| crystal | symmetry | case | method | remark | result |
|---|---|---|---|---|---|
| molybdenite (MoS₂) | P6₃/mmc, #194 | (Ta_Mo + Vac_S) complex, polytype 2H, measured unit-cell dimensions, charge q = -1 | r²SCAN | the vacancy's electrons may be shared out unevenly | Bader charge of Mo (mean over 2 atoms 2.5 Å from the defect's centre) 1.01 e; Bader charge of S (mean over 2 atoms 2.5 Å from the defect's centre) -0.74 e; Bader charge of S (one atom 2.6 Å from the defect's centre) -0.75 e; Bader charge of S (mean over 2 atoms 3.3 Å from the defect's centre) -0.66 e; Bader charge of Mo (mean over 2 atoms 3.4 Å from the defect's centre) 1.21 e; Bader charge of S (mean over 2 atoms 3.4 Å from the defect's centre) -0.71 e |
| bare Mo(110) | - | surface Mo atom (bonded to 10 Mo, and to O and C of the adsorbate; level with the adsorbate-free surface's top heavy atom; one of 4 alike) beside intact adsorbed dicobalt hexacarbonyl tert-butylacetylene, coverage 0.65 per nm² | r2SCAN on r2SCAN+rVV10 geometries | partly dissociated, with a bond stretched by over 18% | Bader charge of Mo (ground state) 0.32 e; Bader charge of Mo (with the core hole, counting its charge) -0.13 e; range of the initial-state Mo 3d5/2 shifts over the like atoms (highest less lowest) 0.22 eV |